First-principles data

PBEsol gives In6N2P2SbAs (P1) a D(E) averaged from about 0.4 eV below to about 0.4 eV above EF of 0.091 states/eV per atom, a Hill shear modulus of 29.80 GPa, an E_Hill of 78.60 GPa, a Hill-averaged Poisson ratio of 0.319, a HV (empirical estimate) of 4.500 GPa and a polycrystalline P-wave velocity of 4.385 km/s.

rVV10 predicts that TaMo3S4Se2Te2 (P3m1) has a D(E) averaged from about 0.4 eV below to about 0.4 eV above EF of 0.369 states/eV per atom, a Hill shear modulus of 27.41 GPa, an E_Hill of 69.68 GPa, an elastic stiffness constant C11 of 150.1 GPa, an elastic stiffness constant C12 of 56.28 GPa and an elastic stiffness constant C13 of 13.10 GPa.